Zr5InPb3 (P63/mcm), In-site Cd, 1 in 4 / DFT (LDA) / electronic density of states near the Fermi level (within about 0.4 eV) 0.730 states/eV per atom
Ca4PS2Cl (I4/mmm) / DFT-r2SCAN / atomic volume 23.9 Å³/atom
CuInSn, slab model of the (101) surface, about 11 Å thick ({111} on the underlying cubic axes) / DFT-r2SCAN (remark: doubtful) / electronic density of states near the Fermi level (within about 0.2 eV) 0.364 states/eV per atom
PdIn4 (P4/nbm), (101) face, 4.3 Å film / DFT-PBEsol / ⟨dNN⟩ 2.680 Å / separation of the film's two opposite outermost atomic planes 4.492 Å / closest atom–atom distance 2.639 Å
Ti6In2N, slab model of the (111) surface, about 10 Å thick (on the ordered crystal's own axes) / DFT (LDA) / E_vac − EF 4.72 eV
ReMoVSe5Te (Cm) / r2SCAN+D3(BJ) / average distance d_avg from Mo to the 6 nearest atoms 2.581 Å / average distance d_avg from Re to the 6 nearest atoms 2.503 Å
KPuCO5 (P63/mmc) / LDA+U / highest spin magnetic moment among all atomic sites 2.390 μ_B
Hg2Zn3SeTe4 (Cm), Te-site I (site 3 of 4), 1 in 12 / DFT (LDA) (remark: doubtful: it includes the strain energy of another functional's geometry) / ΔE_sub 0.58 eV